Computed values

Within r2SCAN+SOC, La substituting for Y in CrB-type YSi in Cmcm (1 in 16) is found to have an electronic density of states near the Fermi level (within about 0.4 eV) of 0.511 states/eV per atom.
Within HSE06, a Co dopant on a Pd site (Co<sub>Pd</sub>) in ZnAgPd<sub>2</sub> in Fm-3m, #225 (1 in 16) (remark: doubtful: the run may have ended in a false, metastable or unconverged electronic or spin state) is found to have an electronic density of states near the Fermi level (within about 0.4 eV) of 0.256 states/eV per atom, a spin polarization near the Fermi level of -13.34 %, a total spin magnetic moment of the cell of 2.792 μB and a largest local magnetic moment (spin contribution) of 2.615 μB.
Within PBEsol, In<sub>4</sub>MnCaS<sub>8</sub> in R3m, #160 (remark: not the ground state) is found to have an electronic density of states near the Fermi level (within about 0.4 eV) of 0.141 states/eV per atom, a spin polarization near the Fermi level of 71.09 % and a largest local magnetic moment (spin contribution) of 4.178 μB.
Neutral H in an interstitial position (H<sub>i</sub>) in RuSc<sub>4</sub>Mg<sub>3</sub> in P4/mmm, #123 (32-atom cell) was studied in r2SCAN+SOC, where its electronic density of states near the Fermi level (within about 0.4 eV) equals 0.715 states/eV per atom.
NbTaHf in P4/nmm, #129 was studied in TM, where its electronic density of states near the Fermi level (within about 0.4 eV) equals 1.445 states/eV per atom.
Within optB88-vdW, a neutral Te-on-Nb antisite (Te<sub>Nb</sub>) in 2H-niobium ditelluride in P6<sub>3</sub>/mmc, #194 (24-atom cell) is found to have an electronic density of states near the Fermi level (within about 0.4 eV) of 0.641 states/eV per atom.
Within PBEsol, V3Ag2 in I4/mmm is found to have an electronic density of states near the Fermi level (within about 0.4 eV) of 0.809 states/eV per atom.
SnRuLa in C2/m, #12 was studied in HSEsol, where its electronic density of states near the Fermi level (within about 0.4 eV) equals 0.338 states/eV per atom.
Within MGGAC, a Cd dopant on a Ti site (Cd<sub>Ti</sub>) in Ti<sub>4</sub>O<sub>5</sub> in I4/m, #87 (1 in 16) is found to have an electronic density of states near the Fermi level (within about 0.4 eV) of 0.381 states/eV per atom.
A Mg dopant on a Ge site (Mg<sub>Ge</sub>) in Co<sub>2</sub>MnGe in Fm-3m, #225 (1 in 8) was studied in r2SCAN, where its electronic density of states near the Fermi level (within about 0.4 eV) equals 0.420 states/eV per atom, its spin polarization near the Fermi level equals 53.31 %, its total spin magnetic moment of the cell equals 38.31 μB and its largest local magnetic moment (spin contribution) equals 3.195 μB.
Ba2CuNi3P8 in P-4m2 was studied in SOGGA, where its electronic density of states near the Fermi level (within about 0.4 eV) equals 0.314 states/eV per atom and its mixing enthalpy with respect to I4/mmm BaNi<sub>2</sub>P<sub>4</sub> and I4/mmm BaCu<sub>2</sub>P<sub>4</sub> equals -4.576 meV per atom.
A Co dopant on a Pt site (Co<sub>Pt</sub>) in Pt<sub>2</sub>Ce in Fd-3m, #227 (1 in 16) was studied in LDA, where its electronic density of states near the Fermi level (within about 0.4 eV) equals 2.899 states/eV per atom, its spin polarization near the Fermi level equals 30.66 %, its total spin magnetic moment of the cell equals 3.264 μB and its largest local magnetic moment (spin contribution) equals 0.459 μB.
Within r2SCAN+D3(BJ), a neutral Mo-on-vanadium antisite (Mo<sub>V</sub>) (next to 6 S) in V<sub>2</sub>Mo<sub>2</sub>S<sub>7</sub>Se in P3m1, #156 (36-atom cell) is found to have an electronic density of states near the Fermi level (within about 0.4 eV) of 0.181 states/eV per atom, a spin polarization near the Fermi level of -42.59 %, a total spin magnetic moment of the cell of 4.442 μB and a largest local magnetic moment (spin contribution) of 0.960 μB.
A Si dopant on a C site (Si<sub>C</sub>) (next to 6 Ti) in NbTi<sub>3</sub>C<sub>2</sub>N<sub>2</sub> in R3m, #160 (1 in 8) was studied in HSE06, where its electronic density of states near the Fermi level (within about 0.4 eV) equals 0.275 states/eV per atom.
Within r2SCAN, Mg2Pd9Au in P4/mmm is found to have an electronic density of states near the Fermi level (within about 0.4 eV) of 0.821 states/eV per atom.
Within HSE06, In<sub>2</sub>Ir in Fm-3m, #225 is found to have an electronic density of states near the Fermi level (within about 0.4 eV) of 0.418 states/eV per atom, an isotropic shear modulus μ (Hill approximation) of 38.04 GPa, a polycrystalline Young's modulus (Hill) of 103.1 GPa, an elastic tensor component C<sub>11</sub> of 169.1 GPa, an elastic tensor component C<sub>12</sub> of 94.21 GPa and an elastic tensor component C<sub>44</sub> of 38.45 GPa.